compound & symmetry & method & volume per atom [Å³ per atom] \\
\hline
LiPt$_{2}$Au$_{9}$ & P$\bar{3}$m1 & DFT (r2SCAN) & 17 \\